Simulation summary

IGZO (ZnInGaO₄) in R3m, #160, Hf atom occupying a Zn lattice site (Hf_Zn), ordered structure, charge state +2, phonon-carrier scattering neglected, directionally averaged
functional: r2SCAN + T-matrix and Boltzmann transport
remark: this method missed its lab check on dopants that give free carriers; the defect's scattering is probably a little low; the real, disordered material conducts heat much less well
lattice heat conductivity for 1 × 10¹⁷ defects per cubic centimetre at room temperature: 24.8 W m⁻¹ K⁻¹
phonon heat conductivity for 1 × 10¹⁸ defects per cubic centimetre at room temperature: 24.7 W m⁻¹ K⁻¹
300 K lattice thermal conductivity at a defect density of 1E19 cm-3: 23.9 W m⁻¹ K⁻¹
kph (300 K, defect conc. 1e20 cm⁻³): 19.5 W m⁻¹ K⁻¹
κph (T = 300 K, n_def = 1 × 10²¹ cm⁻³): 10.8 W m⁻¹ K⁻¹